DFT results

methylated amorphous SiO2 (a model of SiOCH), with 2.8 Si-CH3 and 1.4 OH per nm², reaction [C4H6O2]H* + RuO4 → [C4H6O2]ORuO2(OH)* at a full inhibitor layer of butanoic acid (bound by nPrCOOH + OH* → C4H7O2* + H2O; 0.7 per nm²), 1.45 nm² cell by r2SCAN+rVV10 (remark: not checked against measurements; one patch of a glass that a learned potential made; the slab may have a lower form) → apparent activation energy relative to the separated reactants 0.56 eV, activation barrier from the adsorbed state 1.02 eV, adsorbed-product state energy with respect to the isolated reactants -1.04 eV
gas-phase ion-pair formation e⁻ + AuMe(C2H4) → AuMe⁻ + C2H4⁺ + e⁻ by CCSD(T)//ωB97X-D3(BJ) (remark: not checked against measurements) → 0 K thermochemical limit for the reaction 11.01 eV
Mo (110), bare, reaction MoCl5 → MoCl4* + Cl* at a full inhibitor layer of ethanethiol (bound by EtSH → C2H5S* + ½ H2; 5.9 per nm²), less one molecule per cell,, 1.54 nm² surface unit cell by optB88-vdW//r2SCAN+rVV10 (remark: not checked against measurements; an unconfirmed saddle; the inhibitors move aside, over an unknown barrier) → apparent activation energy relative to the separated reactants -3.33 eV, activation barrier from the adsorbed state 0.12 eV
Al (Fm-3m), substitutional-interstitial Mo-H pair (Mo on the Al site), 108-site cell, d_pair = 1.75 Å, 4 host neighbors in common, CN(H–Al) = 5 by DFT-r2SCAN → closest H-Al contact 2.04 Å
Ge-doped 4H-SiC (P6₃mc, 1.0×10²¹ cm⁻³, 2.08% of Si sites substituted), ordered array of neutral impurities on hexagonal (h) sites, 4 nearest-neighbor C, pure host's r2SCAN lattice, local symmetry 3m, spin-orbit coupling neglected by LAK on r2SCAN geometries (remark: not checked against measurements; another form is close in energy, and other methods may prefer it) → cell volume times rms matrix element of the dopant potential between conduction states separated by 1.18 Å⁻¹ and lying 0.00 eV from the band edge 10 eV Å³
a-InGaZnO4, O atom (neighbours Zn at 1.94 Å (which has 4 O), Zn at 1.95 Å (4 O), In at 2.11 Å (5 O), Zn at 2.33 Å (5 O)), quenched sample no. 1, free of defects by LAK ΔSCF on r2SCAN geometries (remark: not checked against measurements; a learned potential made the glass) → O 1s binding energy relative to the average for oxygen in the defect-free film 0.09 eV
adsorbed ethanol on the bare (111) surface of nickel, molecularly adsorbed at 1.20 per nm² by rev-vdW-DF2 (remark: the same calculation in r2SCAN+rVV10 missed its lab check) → E_slab+ads − E_slab − E_ads,free -0.66 eV
polar dissociation of an isolated ReCl2 molecule to ReCl⁺ and Cl⁻ by electron impact by CCSD(T)//ωB97X-D3(BJ) (remark: not checked against measurements) → 0 K thermochemical limit for the reaction 8.82 eV
the gas-phase dissociative ionization e⁻ + IrI(CO)3 → IrI(CO)2 + CO⁺ + 2 e⁻ by ωB97M-V//ωB97X-D3(BJ) (remark: not checked against measurements) → 0 K thermochemical limit for the reaction 15.82 eV
gas-phase reaction TiCl3(OH) → TiCl2(OH) + Cl by a collision-limit estimate on r2SCAN-D4//PBE0-D3(BJ) (remark: not checked against measurements) → upper limit of log10 k∞ (k∞ in s⁻¹) at 200 °C -28.5, upper limit of log10 k∞ (k∞ in s⁻¹) at 300 °C -20.6, upper limit of log10 k∞ (k∞ in s⁻¹) at 400 °C -15.1
atomic Cl adlayer on Ir(111), 1.03 nm² surface supercell by RPBE//rev-vdW-DF2 → average formation energy per adsorbed species at 9.7 per square nanometre, relative to Cl2 in the gas phase -0.90 eV, average formation energy per adsorbed species at 10.7 per square nanometre, relative to Cl2 in the gas phase -0.77 eV, average formation energy per adsorbed species at 11.6 per square nanometre, relative to Cl2 in the gas phase -0.66 eV, average formation energy per adsorbed species at 15.5 per square nanometre, relative to Cl2 in the gas phase -0.08 eV
an extra Ru atom in amorphous SiOCN with 11% H, charge +3, Fermi level at mid-gap, mean over cells' lowest sites by HSE06 on r2SCAN geometries (remark: not checked against measurements; the glass is a bond-switching model) → formation energy with μ_Ru set to the energy of an isolated Ru atom 3.13 eV